At the RPBE//rev-vdW-DF2 level, the reaction Ru(chd)* → Ru* + chd* on Ru(0001) precovered with 1.9 C6H6 per nm² (1.59 nm² cell, chd: 1,3-cyclohexadiene) (remark: the saddle is mainly another motion than the bond's breaking; the clean surface's cell may differ in width) shows a transition-state destabilization relative to the clean surface, both energies referenced to the gas (positive = less stable) of 2.65 eV. According to RPBE//rev-vdW-DF2, the reaction Rh(acac)(cod)* → Rh(cod)* + acac* on Rh(111) precovered with 1.3 acac per nm² (1.57 nm² cell, acac: acetylacetonate, cod: 1,5-cyclooctadiene) (remark: the clean surface's value is doubtful) has a transition-state destabilization relative to the clean surface, both energies referenced to the gas (positive = less stable) of 0.90 eV. According to optB88-vdW//rev-vdW-DF2, the reaction of adsorbed HCOOH with adsorbed F to give adsorbed HCOO and adsorbed HF on Mo(110) pre-covered with 10.7 F atoms per nm² (supercell area of 1.12 nm²) (remark: the same calculation in rev-vdW-DF2 missed its lab check on clean surfaces' barriers; the layer has a lower arrangement that the search missed; the layer rearranges into a higher form than its reference, and a lower one may exist) has a transition-state destabilization relative to the clean surface, both energies referenced to the gas (positive = less stable) of 0.69 eV. At the r²SCAN+rVV10//rev-vdW-DF2 level, the reaction N2H4* + F* → NH2NH* + HF* on Ir(111) precovered with 7.8 F per nm² (1.03 nm² cell) (remark: the same calculation in rev-vdW-DF2 missed its lab check on clean surfaces' barriers) shows a transition-state destabilization relative to the clean surface, both energies referenced to the gas (positive = less stable) of -1.61 eV. According to rev-vdW-DF2, the reaction AlI3* → AlI2* + I* on Al/Ni-terminated NiAl(110) precovered with 12.8 Al per nm² (0.94 nm² cell) (remark: this method missed its lab check on clean surfaces' barriers; the clean surface's value is doubtful) has a transition-state destabilization relative to the clean surface, both energies referenced to the gas (positive = less stable) of 0.53 eV.